When Sn substituting for Ga (site 5 of 5) in Ga5AlN3As3 (P3m1) (1 in 15) is calculated with MACE-MPA-0 (machine-learned potential), the energy of substitution is 1.13 eV.
When a (100) surface slab of Mg3Si2 (about 8 Å thick, with Zn for the outermost Mg) is calculated with PBEsol+D3(BJ), the work function Φ is 3.88 eV.
When trigonal Ir3RhAl6 (P3m1) is calculated with r2SCAN, the N(E) within ~0.4 eV of E_F is 0.452 states/eV per atom.
We ran PET-MAD-S 1.6+D3(BJ) (machine-learned potential) on orthorhombic ordered Cd0.8Hg0.2Se0.2Te0.8 (Imm2) and found that its frequency of the lowest Γ-point optical mode (negative values denote imaginary frequencies) is 17.12 cm⁻¹.
We ran HSE06 on Pd substituting for Nb in Nb3Se4 (P63/m) (1 in 12) and found that its energy of substitution is 1.80 eV.
When hexagonal HfMo2N3 (P6322) is calculated with PET-OMat-S (machine-learned potential), the bulk modulus K is 296 GPa.
We ran PBEsol+D3(BJ) on an arsenic substitutional on nitrogen in rhombohedral AgNCO (R-3) (1 in 12) (remark: doubtful: it includes the strain energy of another functional's geometry) and found that its energy of substitution is 2.47 eV.
When a tin substitutional on gallium (site 1 of 3) in orthorhombic Sc4Ga3Ge (Pmm2) (1 in 12) is calculated with HSEsol, the N(E) within ~0.4 eV of E_F is 0.542 states/eV per atom.
When tetragonal Zr6Ru2Li3Zn (I4mm) is calculated with PBEsol, the aggregate compressional wave velocity V_P is 4.697 km s⁻¹, the isotropic aggregate V_S is 2.394 km s⁻¹ and the Debye temperature from elastic constants is 307.1 K.
We ran r2SCAN on a gallium substitutional on aluminum in hexagonal Zr5Al3N (P63/mcm) (1 in 12) and found that its N(E) within ~0.4 eV of E_F is 0.646 states/eV per atom.
We ran r2SCAN on a lead substitutional on gallium in hexagonal Mg2RhGa (P63/mmc) (1 in 8) and found that its a-axis length is 4.360 angstrom, its c is 8.657 angstrom, its average distance from the impurity site to the 3 nearest atoms is 2.647 angstrom and its ΔV_atom/V_atom is 1.856 %.
When an iodine substitutional on tellurium (next to 2 Cd and 2 Zn) in orthorhombic ordered Cd0.75Zn0.25S0.5Te0.5 (Pmm2) (1 in 8) is calculated with HSE06, the computed width of the largest electronic gap close to E_F is 1.245 eV and the computed energy gap between occupied and unoccupied states is 0.000 eV.
We ran rev-vdW-DF2 on monoclinic TiPt3S3Te4Se (Cm) and found that its N(E) within ~0.4 eV of E_F is 0.320 states/eV per atom and its ΔH_mix relative to TiPt3S3Se5 (Cm) and TiPt3S3Te5 (Cm) is 4.066 meV atom⁻¹.
When orthorhombic YCo2Ge2 (Cmme) is calculated with SG4, the N(E) within ~0.4 eV of E_F is 0.769 states/eV per atom.
We ran LDA on the neutral scandium vacancy (10-fold site) in triclinic Sc3Si5 (P1) (32-atom cell) and found that its N(E) within ~0.4 eV of E_F is 0.370 states/eV per atom.
We ran HSE12s on an aluminum substitutional on indium in tetragonal BaAg3In4 (P4/mmm) (12.5% Al) and found that its N(E) within ~0.4 eV of E_F is 0.428 states/eV per atom.
We ran r²SCAN+D3(BJ) on monoclinic Ba6PN2 (C2/m) and found that its computed bandgap energy is 0.00 eV.
When tetragonal Sc2As (P4/nmm) is calculated with HSE06 (remark: doubtful: it includes the strain energy of another functional's geometry), the E_f is -1.10 eV/atom.
When a (010) slab of monoclinic Na2Li2NpO5 (Cm) (6.7 Å film) is calculated with HSE12s, the ionization potential (IP) is 5.56 eV.
We ran r²SCAN+D3(BJ) on a 2D slab of monoclinic Sn3O4 (P21/c) (1 layer) and found that its harmonic average of the effective mass of holes over crystal directions is 1.689 m₀.
When a neutral chlorine-on-palladium antisite in monoclinic PdSe6Cl2 (P21/c) (36-atom cell) is calculated with MS-B86bl, the computed width of the largest electronic gap close to E_F is 0.898 eV and the computed energy gap between occupied and unoccupied states is 0.105 eV.
We ran r²SCAN+SOC on a (101) slab of tetragonal TaAl6 (I4/mmm) (8.4 Å film) and found that its surface energy per unit area is 1.48 J/m2.
We ran HSE06 on a (010) slab of triclinic Ti2Ta4Nb (P-1) (12.2 Å film) and found that its computed bandgap energy is 0.00 eV.
When a (110) slab of B3 AlAs (4.0 Å film) is calculated with r2SCAN, the mean nearest-neighbor separation is 2.383 angstrom, the slab thickness between the outermost nuclei is 2.428 angstrom and the closest atom–atom distance is 2.383 angstrom.
When tetragonal BaNiZnAs2 (I-4m2) is calculated with r2SCAN, the E_f is -0.70 eV/atom.
When triclinic NiPtCu12 (P-1) is calculated with EAM (force field), the isotropic aggregate V_S is 2.330 km s⁻¹ and the Debye temperature from elastic constants is 341.6 K.
When a (100) slab of orthorhombic NbSiC2 (Pmn21) (9.5 Å film) is calculated with r²SCAN+D3(BJ)-ATM, the surface energy per unit area is 2.11 J/m2.
We ran r2SCAN on tetragonal ordered Ga0.4Al0.6P (I-4m2) and found that its a-axis length is 3.867 angstrom and its c is 27.34 angstrom.
We ran r2SCAN on the (010) surface of TeO2 (Fdd2) (13.2 Å film) and found that its ionization potential (IP) is 6.16 eV.
We ran r2SCAN on Cu4Hg2Ge2Te3S5 (Pm) and found that its ΔH_mix relative to Cu2HgGeS4 (Pmn21) and Cu2HgGeTe4 (Pmn21) is 42.63 meV atom⁻¹.
When trigonal TaNb2VN4 (P3m1) is calculated with r2SCAN, the N(E) within ~0.4 eV of E_F is 0.131 states/eV per atom.
When orthorhombic Si3C2 (Imm2) is calculated with r2SCAN, the mean atomic volume is 11.8 Å3/atom.